First-principles data

crystal & symmetry & system & method & complexity factor with 10²⁰ holes per cm³ at 300 K & peak power factor with holes at 300 K for 10 fs [μW/(cm K²)] & peak power factor with holes at 300 K for 10 fs along the best axis [μW/(cm K²)] & ratio of the best axis's peak power factor with holes at 300 K to the worst axis's at that doping \\
\hline
DyCu3S3 & R-3, no. 148 & temperature: 300, doping: 20 & r²SCAN & 2.2 & 7.8 & 11.4 & 1.3 \\